Simulation summary

Q: What does r2SCAN give for NiK$_{2}$P$_{2}$ (space group Cmcm, No. 63) (remark: another defect is cheaper)?
A: The lowest energy change on exchanging the positions of two dissimilar atoms is 3.20 eV.

Q: What does r2SCAN give for Pd$_{13}$Cu$_{3}$S$_{7}$ (space group R3m, No. 160)?
A: The shear modulus is 42 GPa and the Young's modulus of elasticity is 115 GPa.

Task: estimate the DD-RSH-CAM with spin-orbit coupling result for Cs$_{2}$Te$_{2}$ (space group Pbam, No. 55).
Answer: theoretical energy band gap 2.38 eV

Task: estimate the r2SCAN result for PtGa24B7N32 (space group P1).
Answer: incompressibility 204 GPa

Q: What does RPBE give for the (10-2) surface of La2IrO6 (space group P21/c)?
A: The RPBE adsorption energy of H is -1.23 eV, the energy of adsorption of CH$_{3}$ (GGA-RPBE) is 0.05 eV and the RPBE adsorption energy difference ΔE_H − ΔE_CH$_{3}$ is -1.28 eV.

Q: What does r2SCAN give for Sr2CuGaO3S (space group P4/nmm)?
A: The total magnetic moment per atom is 0.00 μ_B/atom.

Task: estimate the r2SCAN result for VCr$_{2}$O$_{6}$ (space group P4$_{2}$/mnm, No. 136).
Answer: incompressibility 243 GPa

Q: What does r2SCAN give for the ErTl$_{3}$Se$_{3}$(1 0 2) surface (space group P2$_{1}$/m, No. 11)?
A: The γ$_{surf}$ is 0.12 J m-2.

Q: What does r²SCAN+rVV10 give for the Zn$_{4}$SrTe$_{5}$(21-30) surface (space group P3m1, No. 156)?
A: The γ$_{surf}$ is 0.29 J m-2.

Q: What does r2SCAN give for the CdPrKTe$_{3}$(1 0 0) surface (space group Cmcm, No. 63) (remark: on (100), nearest to Cd and Te)?
A: The dissociative adsorption barrier of gas-phase H$_{2}$ (r2SCAN) is 1.16 eV, the r2SCAN activation energy for dissociation of adsorbed H$_{2}$ is 1.30 eV, the E$_{TS}$ for H$_{2}$ dissociation in r2SCAN is 1.16 eV and the dissociative chemisorption energy of H$_{2}$ with fragments on neighbouring sites at the r²SCAN level is 0.93 eV.

Task: estimate the r2SCAN result for the GaMnNi$_{2}$(1 1 2) surface (space group I4/mmm, No. 139).
Answer: vacuum work function 4.69 eV

Q: What does r2SCAN give for Cu$_{2}$SiTeS$_{2}$ (space group Imm2, No. 44)?
A: The incompressibility is 75 GPa.

Task: estimate the r2SCAN result for the Ni$_{8}$GeSi$_{7}$(1 -1 1) surface (space group P-1, No. 2) (non-spin-polarized).
Answer: γ$_{surf}$ 1.72 J m-2

Q: What does r2SCAN give for In$_{3}$SbSe$_{2}$ (space group Immm, No. 71)?
A: The total magnetic moment per atom is 0.00 μ_B/atom.

Q: What does band alignment in G0W0 (on r²SCAN's bands) give for the Bi$_{2}$AsS$_{2}$(0 0 1) surface (space group P-1, No. 2)?
A: The G0W0 ionization potential of the most stable surface is 6.28 eV and the depth of the G0W0 quasiparticle conduction band edge below the vacuum level is 5.27 eV.

Task: estimate the the study of a defect in DD-RSH-CAM (with r²SCAN's lattice and size correction) result for interstitial Ga in YAG (Y3Al5O12) (space group Ia-3d).
Answer: DD-RSH-CAM energy separation between the deepest defect level and the nearer of the VBM and CBM 2.55 eV

Task: estimate the r2SCAN result for GdCd3 (space group P63/mmc).
Answer: total magnetic moment per atom 0.00 μ_B/atom

Q: What does r²SCAN+rVV10 give for Ag$_{4}$K$_{3}$Te$_{4}$ (space group I-43m, No. 217)?
A: The V/N is 30.1 A^3/atom.

Task: estimate the HSE06 result for Th$_{4}$Ce$_{3}$O$_{14}$ (space group C2/m, No. 12).
Answer: theoretical energy band gap 3.43 eV

Task: estimate the r2SCAN result for ZnTiZrN (space group P6$_{3}$mc, No. 186).
Answer: incompressibility 141 GPa

Q: What does r²SCAN+rVV10 give for the TaBaSe$_{3}$(11-20) surface (space group P6$_{3}$/mmc, No. 194)?
A: The vacuum work function is 3.97 eV.

Q: What does r2SCAN give for Ga2GeO4(OH)2 (space group Pna21)?
A: The total magnetic moment per atom is 0.00 μ_B/atom.

Q: What does r²SCAN+rVV10 give for Zn$_{4}$Cd$_{12}$Se$_{15}$S (space group R3m, No. 160)?
A: The theoretical density is 5.52 g/cm3, the E$_{hull}$ (compound itself excluded from the hull) is 14 meV per atom and the crystal binding energy relative to isolated atoms is 2.82 eV/atom.

Q: What does r²SCAN+rVV10 give for SiF$_{4}$ (space group I-43m, No. 217)?
A: The theoretical E$_{g}$ (direct) is 9.59 eV.

Task: estimate the r2SCAN result for GaNa$_{5}$Ge$_{2}$ (space group P2$_{1}$/m, No. 11).
Answer: theoretical density 2.61 g/cm3, E$_{hull}$ (compound itself excluded from the hull) -33 meV per atom and crystal binding energy relative to isolated atoms 2.19 eV/atom

Q: What does RPBE give for the Co$_{4}$Ti$_{3}$Mg(0001) surface (space group R-3m, No. 166)?
A: The ΔE$_{ads}$ of undissociated NH$_{3}$ at the RPBE level is -0.58 eV.

Q: What does r2SCAN give for the Zn$_{7}$SrTl$_{24}$Cl$_{40}$(1 1 2) surface (space group I-4m2, No. 119) (remark: perhaps lowered by a distortion)?
A: The γ$_{surf}$ is 0.15 J m-2.

Task: estimate the r2SCAN result for Al$_{6}$Mg$_{4}$O$_{13}$ (space group I-43m, No. 217).
Answer: shear modulus 50 GPa and Young's modulus of elasticity 132 GPa

Q: What does r2SCAN give for cubic CoGe?
A: The theoretical density is 9.05 g/cm3, the E$_{hull}$ (compound itself excluded from the hull) is 84 meV per atom, the crystal binding energy relative to isolated atoms is 4.32 eV/atom and the density of states at the Fermi energy is 0.25 per eV per atom.
In experiments on CoGe (Ni3Sn4 type, C2/m), the density is 8.24 g/cm³ (pycnometric).

Task: estimate the r²SCAN+D4 result for stibioclaudetite (SbAsO$_{3}$) (space group P2$_{1}$/c, No. 14).
Answer: shear modulus 18 GPa and Young's modulus of elasticity 42 GPa

Task: estimate the r2SCAN result for CdIr$_{2}$Sm$_{2}$ (space group Immm, No. 71) (remark: 4f moments left out).
Answer: total magnetic moment per atom 0.00 μ_B/atom

Task: estimate the HSE06 result for B-Ta$_{2}$O$_{5}$.
Answer: total magnetic moment per atom 0.00 μ_B/atom